Simulation summary

r²SCAN run on GdYPt2Ga4 (space group Amm2) finished: net spin moment = 0.00 μ_B/atom
r²SCAN run on Co₃Ni₂Rh₂ (space group C2/m, #12) finished: net spin moment = 1.29 μ_B/atom
r2SCAN+rVV10 run on Ce₆NiBr₁₀ (space group P1̄, #2) finished: net spin moment = 0.00 μ_B/atom
r²SCAN run on Sc₂In₃ (space group P4/m, #83) finished: net spin moment = 0.07 μ_B/atom
r²SCAN run on MnTa₂Se₄ (space group C2/m, #12) finished: net spin moment = 0.00 μ_B/atom
r²SCAN run on Bi₆SnO₁₂ (space group R3̄, #148) finished: net spin moment = 0.10 μ_B/atom
r2SCAN+U run on Sr2FeO3Cl (space group P4/nmm) finished: net spin moment = 0.00 μ_B/atom
r2SCAN+U+rVV10 run on Cs2LiMnBr5 (space group Cmc21) finished: net spin moment = 0.00 μ_B/atom
r2SCAN+U run on KZnMoF₆ (space group Imma, #74) finished: net spin moment = 0.00 μ_B/atom
r²SCAN run on UPu₂N₄ (space group Pbam, #55) finished: net spin moment = 1.43 μ_B/atom
r²SCAN run on MnHf₃Se₆ (space group R3̄, #148) finished: net spin moment = 0.00 μ_B/atom
r²SCAN run on Ti₃AuO (space group Pm3̄m, #221) finished: net spin moment = 0.38 μ_B/atom